{"formula": "Na2MnO2", "sg": "C2/c", "xc": "r2SCAN+U", "mean Bader basin volume (Na) [Å³]": 8.6, "mean Bader basin volume (Mn) [Å³]": 13.1, "mean Bader basin volume (O) [Å³]": 18.1}
{"formula": "La₂CoAgGa intermetallic", "sg": "No. 11", "xc": "DFT (r2SCAN)", "mean Bader basin volume (La) [Å³]": 25.4, "mean Bader basin volume (Co) [Å³]": 18.9, "mean Bader basin volume (Ag) [Å³]": 30.5, "mean Bader basin volume (Ga) [Å³]": 22.1}